Computed values

the aqueous half-reaction [MoO4]²⁻ + 2 H2O + H⁺ + e⁻ ⇌ [MoO(OH)5]²⁻ was studied in LC-ωPBE-D3(BJ)/SMD//B3LYP-D4 with no outer waters (remark: the same calculation in ωB97M-V/SMD missed its lab check; the method's mean absolute error on like measurements is 0.44 V), where its standard reduction potential E° versus the standard hydrogen electrode equals -0.80 V.

Within r²SCAN-D4/SMD//B3LYP-D4 with no outer waters and a literature proton hydration energy, the aqueous half-reaction [Cu(C4H13N3)(H2O)2]²⁺ + e⁻ ⇌ [Cu(C4H13N3)(H2O)]⁺ + H2O (ligand, in any protonation state: diethylenetriamine) (remark: the same calculation in ωB97M-V/SMD missed its lab check; the method's mean absolute error on like measurements is 0.26 V) is found to have a standard reduction potential E° versus the standard hydrogen electrode of -0.42 V.

the aqueous half-reaction [Cu(SO3)(H2O)3] + e⁻ ⇌ [Cu(SO3)(H2O)]⁻ + 2 H2O (ligand, in any protonation state: sulfite) was studied in r²SCAN-D4/SMD//B3LYP-D4 with no outer waters and a literature proton hydration energy (remark: the same calculation in ωB97M-V/SMD missed its lab check; the method's mean absolute error on like measurements is 0.26 V), where its standard reduction potential E° versus the standard hydrogen electrode equals -0.03 V.

the aqueous half-reaction [VO2Cl2(OH)]²⁻ + H⁺ + e⁻ ⇌ [VOCl2(OH)2]²⁻ was studied in PBE0-D3(BJ)/SMD//B3LYP-D4 with 12 explicit outer waters (remark: the method's mean absolute error on like measurements is 0.19 V), where its standard reduction potential E° versus the standard hydrogen electrode equals 0.97 V.

Within ωB97M-V/SMD//B3LYP-D4 with 12 explicit outer waters, the aqueous half-reaction [RuF3(OH)2(H2O)]⁻ + H⁺ + e⁻ ⇌ [RuF3(OH)(H2O)2]⁻ (remark: the method's mean absolute error on like measurements is 0.19 V) is found to have a standard reduction potential E° versus the standard hydrogen electrode of 0.98 V.

Within ωB97M-V/SMD//B3LYP-D4 with 12 explicit outer waters, the aqueous half-reaction [RuO2(OH)(H2O)2]⁺ + H2O + 2 H⁺ + 2 e⁻ ⇌ [Ru(OH)3(H2O)3]⁺ (remark: the method's mean absolute error on like measurements is 0.19 V; a closed shell was kept, though an open one is lower) is found to have a standard reduction potential E° versus the standard hydrogen electrode of 1.51 V.

the aqueous half-reaction [WO3(OH)]⁻ + 2 H2O + e⁻ ⇌ [WO(OH)5]²⁻ was studied in PBE0-D3(BJ)/SMD//B3LYP-D4 with 12 explicit outer waters (remark: the method's mean absolute error on like measurements is 0.19 V), where its standard reduction potential E° versus the standard hydrogen electrode equals -1.36 V.

Within ωB97M-V/SMD//B3LYP-D4 with no outer waters, the aqueous half-reaction [Fe(OH)4]⁻ + H⁺ + e⁻ ⇌ [Fe(OH)3(H2O)]⁻ (remark: this method missed its lab check; the method's mean absolute error on like measurements is 0.49 V) is found to have a standard reduction potential E° versus the standard hydrogen electrode of 0.10 V.

[Ir(OH)3(H2O)3]⁺ + H⁺ + e⁻ = [Ir(OH)2(H2O)4]⁺ (aqueous) was studied in ωB97M-V/C-PCM//B3LYP-D4 with no outer waters (remark: the same calculation in ωB97M-V/SMD missed its lab check), where its standard reduction potential E° versus the standard hydrogen electrode equals 1.15 V.

the aqueous half-reaction [MoF(OH)3(H2O)2] + e⁻ ⇌ [MoF(OH)3(H2O)2]⁻ was studied in PBE0-D3(BJ)/SMD//B3LYP-D4 with 12 explicit outer waters (remark: the method's mean absolute error on like measurements is 0.19 V), where its standard reduction potential E° versus the standard hydrogen electrode equals -0.36 V.

the aqueous half-reaction [Cu(C2H3O2)(H2O)5]⁺ + e⁻ ⇌ [Cu(C2H3O2)(H2O)] + 4 H2O (ligand, in any protonation state: acetate) was studied in LC-ωPBE-D3(BJ)/SMD//B3LYP-D4 with no outer waters and a literature proton hydration energy (remark: the same calculation in ωB97M-V/SMD missed its lab check; the method's mean absolute error on like measurements is 0.44 V), where its standard reduction potential E° versus the standard hydrogen electrode equals 0.70 V.

Within r²SCAN-D4/SMD//B3LYP-D4 with 12 explicit outer waters, the aqueous half-reaction [CrF3(H2O)3] + e⁻ ⇌ [CrF3(H2O)2]⁻ + H2O (remark: the method's mean absolute error on like measurements is 0.30 V) is found to have a standard reduction potential E° versus the standard hydrogen electrode of -1.28 V.

Within PBE0-D3(BJ)/SMD//B3LYP-D4 with 12 explicit outer waters, the aqueous half-reaction [VOCl(OH)(H2O)2] + e⁻ ⇌ [VCl(OH)3(H2O)]⁻ (remark: the method's mean absolute error on like measurements is 0.19 V) is found to have a standard reduction potential E° versus the standard hydrogen electrode of 0.02 V.

the aqueous half-reaction [CuF3(H2O)3]⁻ + e⁻ ⇌ [CuF3]²⁻ + 3 H2O was studied in ωB97M-V/SMD//B3LYP-D4 with 12 explicit outer waters (remark: the method's mean absolute error on like measurements is 0.19 V; a species may have a lower form), where its standard reduction potential E° versus the standard hydrogen electrode equals -0.15 V.

Within PBE0-D3(BJ)/SMD//B3LYP-D4 with 12 explicit outer waters, the aqueous [MnCl2(H2O)4]⁺/[MnCl2(H2O)4] redox couple (remark: the method's mean absolute error on like measurements is 0.19 V) is found to have a standard reduction potential E° versus the standard hydrogen electrode of 1.62 V.

the aqueous half-reaction [MoOF(OH)3]⁻ + H2O + H⁺ + e⁻ ⇌ [MoF(OH)4(H2O)]⁻ was studied in r²SCAN-D4/SMD//B3LYP-D4 with no outer waters (remark: the same calculation in ωB97M-V/SMD missed its lab check; the method's mean absolute error on like measurements is 0.26 V), where its standard reduction potential E° versus the standard hydrogen electrode equals -1.02 V.